1. bare W(110), TaCl5 adsorbed on a full inhibitor layer of aniline (bound by aniline → C6H6N* + ½ H2; 2.7 per nm²), 1.48 nm² cell: transition-state theory on r2SCAN+rVV10 (remark: not checked against measurements; with estimated vibrations) Arrhenius Ea for molecular desorption at 400 °C 1.17 eV, log10(A_des / s⁻¹) for molecular desorption at 400 °C 17.8, 250 °C rate constant for desorption as the intact molecule, as log10(k/s⁻¹) 6.5, 400 °C rate constant for desorption as the intact molecule, as log10(k/s⁻¹) 9.1, 550 °C rate constant for desorption as the intact molecule, as log10(k/s⁻¹) 10.6
2. amorphous SiO2 with 4.1×10¹⁴ OH/cm², triisobutylaluminium adsorbed on a full inhibitor layer of (dimethylamino)trimethylsilane (bound by SiMe3(NMe2) + H* → SiC3H9* + C2H7N; 2.8 per nm²), less one molecule per cell,, A = 1.45 nm² per cell: transition-state theory on HSE06-D3(BJ)//r2SCAN+rVV10 (remark: not checked against measurements; one patch of a glass that a learned potential made; the slab has a lower form; with estimated vibrations) Arrhenius Ea for molecular desorption at 250 °C 1.06 eV, 150 °C rate constant for desorption as the intact molecule, as log10(k/s⁻¹) 8.2, 250 °C rate constant for desorption as the intact molecule, as log10(k/s⁻¹) 10.7, 350 °C rate constant for desorption as the intact molecule, as log10(k/s⁻¹) 12.3
3. bare TiN(100), Co(CO)3(NO) adsorbed, 1.16 nm² cell: transition-state theory on optB88-vdW//r2SCAN+rVV10 (remark: not checked against measurements; its electronic state is in doubt; the adsorbed molecule has a nearly broken bond) Arrhenius Ea for molecular desorption at 250 °C 2.20 eV, 150 °C rate constant for desorption as the intact molecule, as log10(k/s⁻¹) -6.1, 250 °C rate constant for desorption as the intact molecule, as log10(k/s⁻¹) -1.0, 350 °C rate constant for desorption as the intact molecule, as log10(k/s⁻¹) 2.3, 450 °C rate constant for desorption as the intact molecule, as log10(k/s⁻¹) 4.8
4. amorphous HfO2 with 6.7 F per nm², methoxo(methyl)bis(methylcyclopentadienyl)hafnium adsorbed, 1.19 nm² cell: transition-state theory on rev-vdW-DF2//r2SCAN+rVV10 (remark: not checked against measurements; one patch of a glass that a learned potential made; the slab has a lower form) Arrhenius Ea for molecular desorption at 250 °C 1.45 eV, 150 °C rate constant for desorption as the intact molecule, as log10(k/s⁻¹) 3.3, 250 °C rate constant for desorption as the intact molecule, as log10(k/s⁻¹) 6.6, 350 °C rate constant for desorption as the intact molecule, as log10(k/s⁻¹) 8.8, 450 °C rate constant for desorption as the intact molecule, as log10(k/s⁻¹) 10.4